Computed values

crystal; symmetry; system; functional; result
CaAg2F8 (calcium silver fluoride); I422; n-type conduction; HSE06+SOC; "peak thermoelectric power factor per relaxation time at 300 K 17 ×10¹⁰ W/(m K² s); peak thermoelectric power factor per relaxation time at 600 K 26 ×10¹⁰ W/(m K² s); peak thermoelectric power factor per relaxation time at 900 K 26 ×10¹⁰ W/(m K² s)"
Ba2MgBiSb; Cmc21; -; r2SCAN+rVV10; "ω_max 241 cm-1; highest zone-centre LO frequency 236 cm-1; mean phonon frequency 103 cm-1; Debye characteristic temperature from the first moment of the phonon spectrum 198 K; widest gap in the phonon density of states 23 cm-1; ZPVE 19.2 meV atom⁻¹"
Ba2GeS4; Pnma; mobile holes (h⁺); HSE06+SOC; "peak thermoelectric power factor per relaxation time at 300 K 13 ×10¹⁰ W/(m K² s); peak thermoelectric power factor per relaxation time at 600 K 32 ×10¹⁰ W/(m K² s); peak thermoelectric power factor per relaxation time at 900 K 44 ×10¹⁰ W/(m K² s)"
tetragonal lanthanum oxychloride; -; at 300 K; r2SCAN; "median v_g of heat-carrying phonons along the κ_max direction 2.1 km/s; median phonon scattering time for heat-carrying modes in the direction of best heat conduction 5.7 ps"